DFT results

formula  symmetry  method  density of states within about 0.2 eV of the Fermi energy [states/eV per atom]
monoclinic La₃In₂Ga₂  #12  r2SCAN+SOC  0.725